RPBE on rescaled r2SCAN geometries run on Rh (Fm-3m), cleavage through a sheet of Y on Rh sites in the (111) plane, 4.0 Y per nm² or 1 per 4 primitive cells of the plane, neutral cell, cut between atomic planes 2.19 Å apart (remark: the same calculation in r2SCAN missed its lab check; may be of another magnetic state) finished: change in the relaxed work of separation per Y atom (its segregation energy from the crystal to the new surface, negative if it embrittles) = -1.15 eV, relative change in the relaxed work of separation (from the pure crystal's) = -19.6 %
PBEsol on rescaled r2SCAN geometries run on Mo (Im-3m), cleavage through a sheet of Y on Mo sites in the (100) plane, 2.52 Y per nm² or 1 per 4 primitive cells of the plane, neutral cell, cut between atomic planes 1.58 Å apart (remark: the same calculation in r2SCAN missed its lab check; may be of another magnetic state) finished: change in the relaxed work of separation per Y atom (its segregation energy from the crystal to the new surface, negative if it embrittles) = -3.38 eV, relative change in the relaxed work of separation (from the pure crystal's) = -19.5 %